First-principles data

When Rb2CuTlF6 (Fm-3m) is calculated with PBEsol+DMFT, the highest long-lived on-site d-electron moment in the paramagnetic (PM) phase is 0.792 μ_B and the largest instantaneous d-shell magnetic moment is 0.989 μ_B.
We ran rVV10 on GeBi2Sb2Se7 (P-3m1) (remark: without LO-TO splitting) and found that its highest optical phonon frequency at Γ is 187 cm⁻¹.